Computed values

compound & space group & functional & remark & net moment [μB/atom] \\
\hline
Zr2TiSi & No. 86 & r²SCAN & - & 0.00 \\
Li3La3Sb4 & No. 220 & r²SCAN & - & 0.00 \\
Cu15Sb4BSe20 & No. 82 & r²SCAN & - & 0.00 \\
WPt3 & P2/m & r²SCAN & - & 0.00 \\
Ca8Ni15O21(BO5)(O2)7 & P1 & r2SCAN+U & the magnetic order is undecided & 0.05 \\
Fe7AlB6 & Amm2 & r²SCAN & - & 1.00 \\
Sm3Hf(HO2)(SeO4)4(OH)4·3H2O & No. 1 & r2SCAN+rVV10 & 4f moments left out & 0.00 \\
Sr9Ag3Ir8O36 & R3 & r²SCAN & - & 0.05 \\
CsYSc4Zr2N8 & No. 11 & r²SCAN & - & 0.00 \\
KMnSiO2F4 & No. 2 & r2SCAN+U & the magnetic order is undecided & 0.44 \\
CuMg2GaTe4 & No. 121 & r2SCAN+rVV10 & - & 0.00 \\
Sr6Ni2MnMo3O18 & No. 2 & r²SCAN & - & 0.00 \\
MgZnAlO2(BO3) & No. 10 & r²SCAN & - & 0.00 \\
ScZr2Ni2 & No. 12 & r²SCAN & - & 0.00 \\
Ti3WCo2O & No. 227 & r²SCAN & - & 0.45 \\
Ni3PdSe2 & No. 51 & r²SCAN & the magnetic order is undecided & 0.00 \\